Computed values

Q: What does DFT (r2SCAN) give for indium(III) arsenide (F-43m) (in shear on (001) along [100], other stresses relaxed) (remark: on a k-mesh that may miss the band edges; past the peak, where the crystal may have given way)?
A: The calculated energy gap Eg at a shearing strain of 31.5% is 0.00 eV.